* monoclinic zirconia, Si substitutional on Zr (Si(Zr)), charge +1, spin 1/2, about C1 symmetry, nucleus: Zr with 7 O at 2.08 to 2.19 Å, 2.08 Å from the atom with the most spin: r2SCAN on HSE06 geometries (remark: the isotropic part is numerically unsure by about 3 MHz; the isotropic part lacks core polarization; in a test radical the isotropic part was over 25% off the all-electron value) ⁹¹Zr Fermi contact term A_iso 13.4 MHz